{"formula": "trigonal ordered Ge0.25Si0.75O2", "sg": "P321", "case": "P321 order with 50% unlike pairs", "xc": "PBE+D3", "remark": "doubtful: it includes the strain energy of another functional's geometry", "energy per atom referenced to the P3 atomic arrangement [meV atom⁻¹]": 0.024}